{"compound": "B4 zinc monoxide", "system": "Li_{Zn}-Ga_{Zn} pair, minimum-energy configuration at every charge state", "method": "HSE06", "remark": "not checked against measurements", "lowest principal elastic dipole moment at charge 0 (positive sign: defect expands the lattice) [eV]": -3.6, "second-largest principal component of the elastic dipole tensor for charge state 0 (positive if the defect expands the lattice) [eV]": -3.4, "highest principal component of the elastic dipole tensor, P_max (charge state 0, positive for expansion of the host) [eV]": -3.2}
{"compound": "4H-carborundum", "space_group": "P63mc", "system": "Cr_{i}, in the most stable geometry along its diffusion pathway", "method": "PBEsol", "remark": "the supercell may bias an open shell's anisotropy; not checked against measurements", "lowest principal value of the elastic dipole tensor for q = +1, EF = E_VBM (positive = expansive) [eV]": 1.3, "intermediate principal value of the elastic dipole tensor (positive = expansive) for charge state +1, Fermi level at the VBM [eV]": 14.6, "largest principal value of the elastic dipole tensor in charge state +1 with the Fermi level at the VBM (positive for lattice expansion) [eV]": 14.6}
{"compound": "monoclinic gallium sesquioxide", "system": "Si_{Ga}-Mg_{Ga} pair, minimum-energy configuration at every charge state", "method": "DD-r2SCAN", "remark": "the supercell may bias an open shell's anisotropy; not checked against measurements", "lowest principal value of the elastic dipole tensor for q = +1, EF = E_VBM (positive = expansive) [eV]": -2.6, "intermediate principal value of the elastic dipole tensor (positive = expansive) for charge state +1, Fermi level at the VBM [eV]": -1.3, "largest principal value of the elastic dipole tensor in charge state +1 with the Fermi level at the VBM (positive for lattice expansion) [eV]": 1.9}
{"compound": "cubic gallium monoarsenide", "system": "Mg_{Ga}-Ga_{As} pair, minimum-energy configuration at every charge state", "method": "DD-r2SCAN", "lowest principal value of the elastic dipole tensor for q = +3, EF = E_VBM (positive = expansive) [eV]": 10.4, "intermediate principal value of the elastic dipole tensor (positive = expansive) for charge state +3, Fermi level at the VBM [eV]": 10.7, "largest principal value of the elastic dipole tensor in charge state +3 with the Fermi level at the VBM (positive for lattice expansion) [eV]": 10.7}
{"compound": "wurtzite gallium mononitride", "system": "P_{N}-Ca_{Ga} pair, minimum-energy configuration at every charge state", "method": "HSE06", "remark": "the pair may not be bound; not checked against measurements", "lowest principal value of the elastic dipole tensor for q = -1, EF = E_VBM (positive = expansive) [eV]": 24.8, "intermediate principal value of the elastic dipole tensor (positive = expansive) for charge state -1, Fermi level at the VBM [eV]": 33.0, "largest principal value of the elastic dipole tensor in charge state -1 with the Fermi level at the VBM (positive for lattice expansion) [eV]": 33.0}
{"compound": "cubic boron nitride", "system": "S_{N}-S_{N} pair, minimum-energy configuration at every charge state", "method": "DD-r2SCAN", "remark": "not checked against measurements", "lowest principal elastic dipole moment at charge 0 (positive sign: defect expands the lattice) [eV]": 48.8, "second-largest principal component of the elastic dipole tensor for charge state 0 (positive if the defect expands the lattice) [eV]": 57.0, "highest principal component of the elastic dipole tensor, P_max (charge state 0, positive for expansion of the host) [eV]": 60.1}
{"compound": "alpha-quartz silicon(IV) oxide", "system": "Li_{i}-Zr_{Si} pair, minimum-energy configuration at every charge state", "method": "DD-r2SCAN", "remark": "not checked against measurements", "lowest principal value of the elastic dipole tensor for q = +1, EF = E_VBM (positive = expansive) [eV]": 0.1, "intermediate principal value of the elastic dipole tensor (positive = expansive) for charge state +1, Fermi level at the VBM [eV]": 2.0, "largest principal value of the elastic dipole tensor in charge state +1 with the Fermi level at the VBM (positive for lattice expansion) [eV]": 12.8}
{"compound": "bixbyite yttrium sesquioxide", "system": "Co_{i}, in the most stable geometry along its diffusion pathway", "method": "r2SCAN", "remark": "the supercell may bias an open shell's anisotropy; not checked against measurements", "lowest principal value of the elastic dipole tensor for q = +1, EF = E_VBM (positive = expansive) [eV]": 2.5, "intermediate principal value of the elastic dipole tensor (positive = expansive) for charge state +1, Fermi level at the VBM [eV]": 2.5, "largest principal value of the elastic dipole tensor in charge state +1 with the Fermi level at the VBM (positive for lattice expansion) [eV]": 7.0}
{"compound": "zirconium(IV) silicate", "space_group": "I41/amd", "system": "V_{Zr}-P_{Si} pair, minimum-energy configuration at every charge state", "method": "HSE06", "remark": "not checked against measurements", "lowest principal value of the elastic dipole tensor for q = -1, EF = E_VBM (positive = expansive) [eV]": -2.7, "intermediate principal value of the elastic dipole tensor (positive = expansive) for charge state -1, Fermi level at the VBM [eV]": 7.7, "largest principal value of the elastic dipole tensor in charge state -1 with the Fermi level at the VBM (positive for lattice expansion) [eV]": 13.7}
{"compound": "monoclinic hafnium(IV) oxide", "system": "Cu_{i}-Al_{Hf} pair, minimum-energy configuration at every charge state", "method": "HSE06", "remark": "not checked against measurements", "lowest principal value of the elastic dipole tensor for q = +2, EF = E_VBM (positive = expansive) [eV]": -5.5, "intermediate principal value of the elastic dipole tensor (positive = expansive) for charge state +2, Fermi level at the VBM [eV]": 2.9, "largest principal value of the elastic dipole tensor in charge state +2 with the Fermi level at the VBM (positive for lattice expansion) [eV]": 6.1}
{"compound": "diamond cubic elemental silicon", "system": "Se_{Si}-Al_{Si} pair, minimum-energy configuration at every charge state", "method": "DD-r2SCAN", "lowest principal elastic dipole moment at charge 0 (positive sign: defect expands the lattice) [eV]": 1.8, "second-largest principal component of the elastic dipole tensor for charge state 0 (positive if the defect expands the lattice) [eV]": 7.2, "highest principal component of the elastic dipole tensor, P_max (charge state 0, positive for expansion of the host) [eV]": 7.2}
{"compound": "quartz-type germanium(IV) oxide", "system": "Mg_{Ge}, minimum-energy configuration at every charge state", "method": "HSE06", "remark": "the supercell may bias an open shell's anisotropy; not checked against measurements", "lowest principal value of the elastic dipole tensor for q = -1, EF = E_VBM (positive = expansive) [eV]": -1.0, "intermediate principal value of the elastic dipole tensor (positive = expansive) for charge state -1, Fermi level at the VBM [eV]": 1.2, "largest principal value of the elastic dipole tensor in charge state -1 with the Fermi level at the VBM (positive for lattice expansion) [eV]": 5.9}
{"compound": "wurtzite aluminium nitride", "system": "Zr_{Al}-Ca_{Al} pair, minimum-energy configuration at every charge state", "method": "HSE06", "remark": "not checked against measurements", "lowest principal value of the elastic dipole tensor for q = -1, EF = E_VBM (positive = expansive) [eV]": 13.2, "intermediate principal value of the elastic dipole tensor (positive = expansive) for charge state -1, Fermi level at the VBM [eV]": 37.1, "largest principal value of the elastic dipole tensor in charge state -1 with the Fermi level at the VBM (positive for lattice expansion) [eV]": 39.9}
{"compound": "hafnon (hafnium(IV) silicate)", "system": "F_{O}-B_{Si} pair, minimum-energy configuration at every charge state", "method": "HSE06", "remark": "the pair may not be bound; not checked against measurements", "lowest principal value of the elastic dipole tensor for q = -2, EF = E_VBM (positive = expansive) [eV]": -2.5, "intermediate principal value of the elastic dipole tensor (positive = expansive) for charge state -2, Fermi level at the VBM [eV]": 1.0, "largest principal value of the elastic dipole tensor in charge state -2 with the Fermi level at the VBM (positive for lattice expansion) [eV]": 7.5}
{"compound": "alpha-aluminum(III) oxide", "system": "Ag_{i}, minimum-energy configuration at every charge state", "method": "DD-r2SCAN", "remark": "the supercell may bias an open shell's anisotropy; not checked against measurements", "lowest principal value of the elastic dipole tensor for q = +2, EF = E_VBM (positive = expansive) [eV]": 19.1, "intermediate principal value of the elastic dipole tensor (positive = expansive) for charge state +2, Fermi level at the VBM [eV]": 22.8, "largest principal value of the elastic dipole tensor in charge state +2 with the Fermi level at the VBM (positive for lattice expansion) [eV]": 52.2}
{"compound": "zinc-blende gallium monophosphide", "space_group": "F-43m", "system": "N_{P}-Mg_{Ga} pair, minimum-energy configuration at every charge state", "method": "DD-r2SCAN", "remark": "not checked against measurements", "lowest principal value of the elastic dipole tensor for q = -1, EF = E_VBM (positive = expansive) [eV]": -9.9, "intermediate principal value of the elastic dipole tensor (positive = expansive) for charge state -1, Fermi level at the VBM [eV]": -9.9, "largest principal value of the elastic dipole tensor in charge state -1 with the Fermi level at the VBM (positive for lattice expansion) [eV]": -7.2}
{"compound": "zinc-blende ZnS", "system": "V_{S}-Al_{Zn} pair, minimum-energy configuration at every charge state", "method": "HSE06", "remark": "the pair may not be bound; not checked against measurements", "lowest principal value of the elastic dipole tensor for q = +1, EF = E_VBM (positive = expansive) [eV]": -7.7, "intermediate principal value of the elastic dipole tensor (positive = expansive) for charge state +1, Fermi level at the VBM [eV]": -0.9, "largest principal value of the elastic dipole tensor in charge state +1 with the Fermi level at the VBM (positive for lattice expansion) [eV]": -0.4}
{"compound": "CuAu-I ordered In0.5Ga0.5As", "system": "Fe_{Ga}, ordered alloy, ground-state structure in each charge state", "method": "DD-r2SCAN", "remark": "not checked against measurements", "lowest principal value of the elastic dipole tensor for q = -1, EF = E_VBM (positive = expansive) [eV]": -0.5, "intermediate principal value of the elastic dipole tensor (positive = expansive) for charge state -1, Fermi level at the VBM [eV]": -0.5, "largest principal value of the elastic dipole tensor in charge state -1 with the Fermi level at the VBM (positive for lattice expansion) [eV]": 0.3}
{"compound": "cubic Sc2O3", "space_group": "Ia-3", "system": "Mg on Sc's site next to interstitial H, in its lowest form at each charge", "method": "DD-r2SCAN", "remark": "the pair may not be bound; not checked against measurements", "lowest principal value of the elastic dipole tensor for q = -2, EF = E_VBM (positive = expansive) [eV]": 1.8, "intermediate principal value of the elastic dipole tensor (positive = expansive) for charge state -2, Fermi level at the VBM [eV]": 3.6, "largest principal value of the elastic dipole tensor in charge state -2 with the Fermi level at the VBM (positive for lattice expansion) [eV]": 5.4}
{"compound": "A-lanthanum sesquioxide", "system": "Si_{La}-Ge_{La} pair, minimum-energy configuration at every charge state", "method": "r2SCAN", "remark": "not checked against measurements", "lowest principal elastic dipole moment at charge 0 (positive sign: defect expands the lattice) [eV]": -20.4, "second-largest principal component of the elastic dipole tensor for charge state 0 (positive if the defect expands the lattice) [eV]": -15.0, "highest principal component of the elastic dipole tensor, P_max (charge state 0, positive for expansion of the host) [eV]": 1.3}
{"compound": "monoclinic zirconium(IV) oxide", "system": "Si_{Zr}-Cl_{O} pair, minimum-energy configuration at every charge state", "method": "HSE06", "remark": "not checked against measurements", "lowest principal value of the elastic dipole tensor for q = +1, EF = E_VBM (positive = expansive) [eV]": -7.3, "intermediate principal value of the elastic dipole tensor (positive = expansive) for charge state +1, Fermi level at the VBM [eV]": -0.3, "largest principal value of the elastic dipole tensor in charge state +1 with the Fermi level at the VBM (positive for lattice expansion) [eV]": 17.6}
{"compound": "zinc-blende indium monophosphide", "system": "Si_{In}-P_{In} pair, minimum-energy configuration at every charge state", "method": "HSE06", "lowest principal value of the elastic dipole tensor for q = +2, EF = E_VBM (positive = expansive) [eV]": -14.2, "intermediate principal value of the elastic dipole tensor (positive = expansive) for charge state +2, Fermi level at the VBM [eV]": -13.5, "largest principal value of the elastic dipole tensor in charge state +2 with the Fermi level at the VBM (positive for lattice expansion) [eV]": -3.9}
{"compound": "theta-TaN", "space_group": "P-6m2", "system": "Pt on Ta's site next to a vacancy of Ta, in the lowest form on its migration path", "method": "r2SCAN", "remark": "not checked against measurements", "algebraically smallest eigenvalue of Pij, the elastic dipole tensor (positive if the crystal expands) [eV]": -12.6, "intermediate principal elastic dipole component (sign convention: positive = expansive) [eV]": 2.4, "largest eigenvalue of the defect force-dipole tensor (positive when the defect expands the lattice) [eV]": 2.4}
{"compound": "α-elemental tantalum", "system": "V_{Ta}-Pd_{Ta} pair, in the most stable geometry along its diffusion pathway", "method": "PBEsol", "remark": "this method missed its lab check", "algebraically smallest eigenvalue of Pij, the elastic dipole tensor (positive if the crystal expands) [eV]": -15.3, "intermediate principal elastic dipole component (sign convention: positive = expansive) [eV]": -15.3, "largest eigenvalue of the defect force-dipole tensor (positive when the defect expands the lattice) [eV]": -14.2}